First-principles data

r²SCAN+U+rVV10 run on Co1 I7 Ti1 Y1 (C2, #5) finished: largest site-resolved magnetic moment = 2.56 μB, μ_0M = 0.00 T, E(lowest non-FM order) − E(FM) = -14 meV per magnetic atom
r²SCAN+U+rVV10 run on Bi3NiO6 (P1) (remark: the magnetic order is undecided) finished: largest site-resolved magnetic moment = 1.69 μB, μ_0M = 0.05 T, E(lowest non-FM order) − E(FM) = -1 meV per magnetic atom
AFQMC on the volume (with the RPA's size correction) run on Lu3 Mg1 N5 Zr1 (Cm, #8) finished: AFQMC equilibrium volume = 12.91 A^3/atom, ΔV/V (AFQMC − DFT) = 2.4 %, bulk modulus from auxiliary-field quantum Monte Carlo = 189 GPa
OFR2 run on Mn2 Si1 Ti1 (P4/mmm, #123) finished: E_form = -0.49 eV/atom
r²SCAN+rVV10 run on Fe1 Hf1 S5 Zr1 (C2/m, #12) finished: V/N = 20.4 A^3/atom
r²SCAN+rVV10 run on Fe1 Ge1 S2 (Pbcm, #57) finished: V/N = 18.2 A^3/atom
DFT (r2SCAN) run on B4 C3 Re1 Ta2 Ti1 W1 (P3m1, #156) finished: V/N = 9.7 A^3/atom
DFT (r2SCAN) run on Hf1 La1 O5 Sc1 (Pnma, #62) finished: E_form = -3.76 eV/atom
DFT (r2SCAN) run on Li7 O2 (I4/mmm, #139) finished: density ρ = 1.01 g/cm^3, ΔE vs. competing phases = 136 meV per atom, cohesive energy = 3.04 eV/atom, Fermi-level density of states = 0.16 per eV per atom
DFT (r2SCAN) run on post-perovskite aluminium oxide finished: magnetic moment = 0.00 μB/atom
DFT (r2SCAN) run on O4 Y3 (Fd3̄m, #227) finished: largest site-resolved magnetic moment = 0.03 μB, μ_0M = 0.04 T, abs(P(E_F)) = 14 %
DFT (r2SCAN) run on Hg1 Mg1 S4 Zn2 (I4̄, #82) finished: bulk modulus K = 68 GPa
DFT (r2SCAN) run on Mg2 Mn1 N4 Ru1 (I4̄, #82) finished: theoretical energy band gap = 0.00 eV
DFT (r2SCAN) run on O6 Re1 Ti2 (P2₁/c, #14) finished: largest site-resolved magnetic moment = 0.82 μB, μ_0M = 0.00 T, E(lowest non-FM order) − E(FM) = -149 meV per magnetic atom
r²SCAN+rVV10 run on SrFe2O3(OH)2·9H2O (P-1) finished: density ρ = 2.35 g/cm^3, ΔE vs. competing phases = 46 meV per atom, cohesive energy = 3.92 eV/atom
r²SCAN+rVV10 run on Pt1 Te5 Ti1 Y1 (Pmmn, #59) finished: V/N = 29.0 A^3/atom